Simulation summary

Rb2MnCl2F4 (space group I4/mmm) by r²SCAN+U -> E_above_hull 23 meV/atom, crystallographic density Dx 3.44 g/cm^3
Ag3 F7 Ti1 (space group R3m) by r²SCAN shifted to the HSE06 gap -> direct absorption onset at α = 1 μm⁻¹ 3.58 eV, computed excess of the optical onset over the energy gap 0.20 eV, direct absorption onset at α = 10 μm⁻¹ 4.19 eV, 589 nm absorption coefficient due to k-conserving transitions 0.00 per μm, maximum theoretical PV efficiency for a 0.5-micrometer-thick absorber (direct absorption only) 1.0 %
KLiPtCl6 (space group P312) by r²SCAN+rVV10 -> Vzz at the K nucleus -1.47 ×10²¹ V/m², η of the EFG at K 0.00, absolute value of the nuclear quadrupole coupling constant of potassium 2.14 MHz, highest zero-field quadrupole resonance frequency of the K nuclei 1.07 MHz, Vzz at the Li nucleus 0.026 ×10²¹ V/m², η of the EFG at Li 0.00
In1 Ti2 W1 (space group P4/mmm) by r2SCAN meta-GGA -> Ti–W nearest-neighbor distance 2.73 Å, Ti–In nearest-neighbor distance 2.94 Å